{"compound": "ZrMoN2", "space_group": "R-3m", "system": "on the lattice of TiMoN2", "method": "PBEsol", "mean distance to the nearest neighbour [Å]": 2.111, "mean distance from the Zr site to its 6 nearest neighbours [Å]": 2.147}
{"compound": "NaAlAsI", "space_group": "Fmmm", "system": "+1% biaxial strain in the (010) plane, other dimensions held", "method": "PBE", "mean distance to the nearest neighbour [Å]": 2.781, "shortest distance from Na to its first shell of neighbours [Å]": 3.404, "longest distance from Na to its first shell of neighbours [Å]": 3.552}
{"compound": "TiO2", "space_group": "P2_1/c", "system": "on the lattice of HfO2", "method": "PBEsol", "mean distance to the nearest neighbour [Å]": 1.852, "mean distance from the Ti site to its 7 nearest neighbours [Å]": 2.174}
{"compound": "EuBi2O4Br", "space_group": "P4/mmm", "system": "+2.4% biaxial strain in the (001) plane, other dimensions held", "method": "PBE", "mean distance to the nearest neighbour [Å]": 2.476, "shortest distance from Bi to its first shell of neighbours [Å]": 2.287, "longest distance from Bi to its first shell of neighbours [Å]": 2.287}
{"compound": "Cd3In", "space_group": "Pm-3m", "system": "on the lattice of Ag3In", "method": "PBE", "mean distance to the nearest neighbour [Å]": 2.995, "mean distance from the Cd site to its 12 nearest neighbours [Å]": 2.995}
{"compound": "ordered Mg0.5Zn0.5O", "space_group": "Pmc2_1", "system": "+3% shear strain between [001] and [100]", "method": "PBEsol", "mean distance to the nearest neighbour [Å]": 1.967, "shortest distance from O to its first shell of neighbours [Å]": 1.960, "longest distance from O to its first shell of neighbours [Å]": 1.988}
{"compound": "WTiS2Te2", "system": "two-dimensional (2D) nanosheet", "method": "PBE", "mean distance to the nearest neighbour [Å]": 2.522, "height between the outermost atoms [Å]": 3.428, "lattice constant a [Å]": 3.443, "lattice constant b [Å]": 5.999, "mean distance from the Ti site to its 6 nearest neighbours [Å]": 2.621}
{"compound": "ZrSiC2", "space_group": "P3m1", "system": "on the lattice of TiSiC2", "method": "PBEsol", "mean distance to the nearest neighbour [Å]": 1.908, "mean distance from the Zr site to its 4 nearest neighbours [Å]": 2.051}
{"compound": "GeSSe", "space_group": "P3m1", "system": "on the lattice of SnSSe", "method": "PBE+D3(BJ)", "mean distance to the nearest neighbour [Å]": 2.564, "mean distance from the Ge site to its 6 nearest neighbours [Å]": 2.577}
{"compound": "Pt3SeS5", "system": "sheet, +0.75% biaxial strain in its plane", "method": "PBEsol", "mean distance to the nearest neighbour [Å]": 2.395, "height between the outermost atoms [Å]": 2.542, "shortest distance from Se to its first shell of neighbours [Å]": 2.487, "longest distance from Se to its first shell of neighbours [Å]": 2.487}
{"compound": "GaAl3As4", "space_group": "Amm2", "system": "+3% uniaxial strain along [100], other dimensions held", "method": "PBEsol", "mean distance to the nearest neighbour [Å]": 2.469, "shortest distance from Ga to its first shell of neighbours [Å]": 2.471, "longest distance from Ga to its first shell of neighbours [Å]": 2.496}
{"compound": "GeSiCSn", "space_group": "R3m", "system": "+4.5% shear strain between [1-100] and [11-20]", "method": "PBEsol", "mean distance to the nearest neighbour [Å]": 2.085, "shortest distance from Si to its first shell of neighbours [Å]": 1.888, "longest distance from Si to its first shell of neighbours [Å]": 1.888}
{"compound": "ReWS3Se", "system": "two-dimensional (2D) nanosheet", "method": "PBEsol", "mean distance to the nearest neighbour [Å]": 2.404, "height between the outermost atoms [Å]": 3.319, "lattice constant a [Å]": 3.120, "lattice constant b [Å]": 5.531, "mean distance from the Re site to its 6 nearest neighbours [Å]": 2.431}
{"compound": "CuHfTiBi3", "space_group": "Pmm2", "system": "+6.75% shear strain between [001] and [100]", "method": "PBEsol", "mean distance to the nearest neighbour [Å]": 2.858, "shortest distance from Ti to its first shell of neighbours [Å]": 2.806, "longest distance from Ti to its first shell of neighbours [Å]": 3.008}
{"compound": "ordered Ga0.75Al0.25As", "space_group": "Amm2", "system": "+4.5% shear strain between [100] and [010]", "method": "PBEsol", "mean distance to the nearest neighbour [Å]": 2.462, "shortest distance from As to its first shell of neighbours [Å]": 2.458, "longest distance from As to its first shell of neighbours [Å]": 2.466}
{"compound": "YNbCoAu", "space_group": "Amm2", "system": "+1.5% uniaxial strain along [001], other dimensions held", "method": "r2SCAN", "mean distance to the nearest neighbour [Å]": 2.666, "shortest distance from Y to its first shell of neighbours [Å]": 2.647, "longest distance from Y to its first shell of neighbours [Å]": 2.852}
{"compound": "BaSrZr2O6", "space_group": "Amm2", "system": "+4.5% shear strain between [010] and [001]", "method": "PBEsol", "mean distance to the nearest neighbour [Å]": 2.185, "shortest distance from Zr to its first shell of neighbours [Å]": 2.027, "longest distance from Zr to its first shell of neighbours [Å]": 2.229}
{"compound": "Mg3Zn2Cd3Se8", "space_group": "Pm", "system": "on the lattice of Mg3Zn2Cd3S8", "method": "r2SCAN", "mean distance to the nearest neighbour [Å]": 2.473, "mean distance from the Se site to its 4 nearest neighbours [Å]": 2.593}
{"compound": "ordered BaZr0.5Ti0.5Se3", "space_group": "P-3m1", "system": "on the lattice of Ba2ZrTiS6", "method": "PBEsol", "mean distance to the nearest neighbour [Å]": 2.697, "mean distance from the Se site to its 2 nearest neighbours [Å]": 2.564}
{"compound": "Ge2Sb2Se2Te3", "space_group": "Cm", "system": "+4.5% biaxial strain in the (001) plane, other dimensions held", "method": "PBE", "mean distance to the nearest neighbour [Å]": 2.700, "shortest distance from Ge to its first shell of neighbours [Å]": 2.556, "longest distance from Ge to its first shell of neighbours [Å]": 3.839}
{"compound": "ZnIn2S4", "space_group": "Fd-3m", "system": "+1.6% uniaxial strain along [111], other dimensions held", "method": "LDA", "mean distance to the nearest neighbour [Å]": 2.423, "shortest distance from S to its first shell of neighbours [Å]": 2.349, "longest distance from S to its first shell of neighbours [Å]": 2.599}
{"compound": "Hf3As2S3", "space_group": "P-62m", "system": "on the lattice of Hf3P2S3", "method": "PBEsol", "mean distance to the nearest neighbour [Å]": 2.522, "mean distance from the As site to its 6 nearest neighbours [Å]": 2.775}
{"compound": "Mn2FePd", "space_group": "P4/mmm", "system": "on the lattice of Mn2FeNi", "method": "PBEsol", "mean distance to the nearest neighbour [Å]": 2.404, "mean distance from the Pd site to its 8 nearest neighbours [Å]": 2.526}
{"compound": "LuAgOS", "space_group": "I-4m2", "method": "PBE", "remark": "doubtful", "mean distance to the nearest neighbour [Å]": 2.455, "lattice constant c [Å]": 10.69}